Computed values

compound	symmetry	theory	lattice constant a [Å]	lattice constant c [Å]
trigonal Ba$_{3}$FeNb$_{2}$O$_{9}$	P$\bar{3}$m1	r²SCAN	5.791	7.068